DFT results

Calculations on the (100) face of orthorhombic titanium monosilicide (TiSi) (Cmmm) (t_film = 9.0 Å) with r²SCAN (remark: doubtful: it includes the strain energy of another functional's geometry) yield a surface energy σ of 1.56 J m-2.
Calculations on the (11-20) surface of Cd2SSe (R-3m) (7.8 Å film) with GGA-PBE (remark: doubtful: it includes the strain energy of another functional's geometry) yield a surface energy σ of 0.42 J m-2.
With PET-OMat-S (machine-learned potential), we obtain for the (11-20) surface of NiAl7 (P-6m2) (4.2 Å film) a surface energy σ of 1.08 J m-2.
Calculations on a tetragonal Pb4AuRh(100) slab (I422) (t_film = 13.9 Å) with DFT-LDA (remark: doubtful: it includes the strain energy of another functional's geometry) yield a surface energy σ of 0.75 J m-2.
Calculations on an orthorhombic WVSi4(010) slab (Cmmm) (t_film = 11.7 Å) with GGA-PBEsol yield a surface energy σ of 2.61 J m-2.
With DFT-LDA, we obtain for an orthorhombic Al2Ga2InP5(100) slab (Imm2) (t_film = 7.8 Å) a surface energy σ of 0.97 J m-2.
Calculations on the (010) face of monoclinic niobium diarsenide (NbAs2) (C2/m) (t_film = 5.1 Å) with GGA-PBE yield a surface energy σ of 1.57 J m-2.
Calculations on the (11-20) surface of AgTaO3 (R-3c) (8.2 Å film) with GGA-PBEsol yield a surface energy σ of 1.14 J m-2.
With GGA-PBEsol, we obtain for the (010) surface of HfTa3 (Cmmm) (7.1 Å film) a surface energy σ of 2.29 J m-2.
With GGA-PBE, we obtain for an orthorhombic ordered PbSe0.5Te0.5(010) slab (Pmc21) (t_film = 22.6 Å) (remark: doubtful: it includes the strain energy of another functional's geometry) a surface energy σ of 0.24 J m-2.
Calculations on a rhombohedral Li2Na2TeSe(11-20) slab (R3m) (t_film = 7.1 Å) with GGA-PBE (remark: doubtful: it includes the strain energy of another functional's geometry) yield a surface energy σ of 0.29 J m-2.
Calculations on the (110) surface of WGe2 (I4/mmm) (7.0 Å film) with GGA-PBE yield a surface energy σ of 1.59 J m-2.
With DFT-LDA, we obtain for a rhombohedral AgMg(11-20) slab (R-3m) (t_film = 8.9 Å) a surface energy σ of 0.99 J m-2.
Calculations on a monoclinic GeSi2N4(010) slab (P21/m) (t_film = 7.4 Å) with GGA-PBE (remark: doubtful: it includes the strain energy of another functional's geometry) yield a surface energy σ of 2.39 J m-2.
Calculations on the (001) surface of AuCuAl2 (P21/m) (12.6 Å film) with PET-MAD-S 1.6 (machine-learned potential) yield a surface energy σ of 1.45 J m-2.
With MACE-MPA-0 (machine-learned potential), we obtain for a monoclinic TiLa2MgO6(010) slab (P21/c) (t_film = 5.6 Å) a surface energy σ of 0.97 J m-2.
With MACE-MPA-0 (machine-learned potential), we obtain for a β-AlGaO3(100) slab (t_film = 6.0 Å) a surface energy σ of 0.38 J m-2.
In experiments on Ti (phase not stated), the mean surface energy is 1.7 J/m² (high temperature, printed temperature unit doubtful). With r²SCAN, we obtain for a fcc titanium(001) slab (t_film = 4.1 Å) (remark: doubtful: it includes the strain energy of another functional's geometry) a surface energy σ of 1.55 J m-2.
With PET-OMat-S (machine-learned potential), we obtain for a hexagonal iron monogermanide(10-10) slab (t_film = 7.1 Å) a surface energy σ of 1.26 J m-2.
Calculations on the (110) surface of L10 NiFe (P4/mmm) (14.0 Å film) with GGA-PBEsol yield a surface energy σ of 2.81 J m-2.
With DFT-LDA, we obtain for a monoclinic In3PAs2(100) slab (C2) (t_film = 6.3 Å) a surface energy σ of 0.75 J m-2.
Calculations on a hexagonal tantalum disilicide(0001) slab (t_film = 10.9 Å) with vdW-DF-cx (remark: doubtful: it includes the strain energy of another functional's geometry) yield a surface energy σ of 2.76 J m-2.
With GGA-PBE, we obtain for a rhombohedral ordered Ga0.5In0.5N(11-20) slab (R-3m) (t_film = 7.9 Å) a surface energy σ of 1.38 J m-2.
With GGA-PBEsol, we obtain for a monoclinic Al6P2As3Sb(010) slab (Cm) (t_film = 6.1 Å) (remark: doubtful: it includes the strain energy of another functional's geometry) a surface energy σ of 0.79 J m-2.
Calculations on an orthorhombic ordered HgSe0.5Te0.5(110) slab (Pmc21) (t_film = 7.7 Å) with GGA-PBE (remark: doubtful: it includes the strain energy of another functional's geometry) yield a surface energy σ of 0.13 J m-2.
With LAK, we obtain for the (11-20) face of trigonal lithium indium ditelluride (LiInTe2) (P3m1) (t_film = 9.0 Å) (remark: doubtful: it includes the strain energy of another functional's geometry) a surface energy σ of 0.29 J m-2.
With SevenNet-l3i5 (machine-learned potential), we obtain for the (11-20) surface of Ga3Al2PAs4 (R3m) (8.1 Å film) a surface energy σ of 0.63 J m-2.
With GGA-PBE, we obtain for a tetragonal PbInTe2(110) slab (P4/mmm) (t_film = 12.6 Å) (remark: doubtful: it includes the strain energy of another functional's geometry) a surface energy σ of 0.10 J m-2.
Calculations on a fcc calcium metal(110) slab (t_film = 5.8 Å) with MEAM (force field) yield a surface energy σ of 0.46 J m-2.
With DFT-LDA, we obtain for a trigonal ordered CdSe0.5Te0.5(11-20) slab (P3m1) (t_film = 6.7 Å) a surface energy σ of 0.38 J m-2.
Calculations on a rutile vanadium(IV) oxide(100) slab (P42/mnm) (t_film = 9.1 Å) with GGA-PBEsol yield a surface energy σ of 0.71 J m-2.
With PET-OMat-S (machine-learned potential), we obtain for an orthorhombic GaNi2As(010) slab (Pmc21) (t_film = 11.4 Å) a surface energy σ of 1.27 J m-2.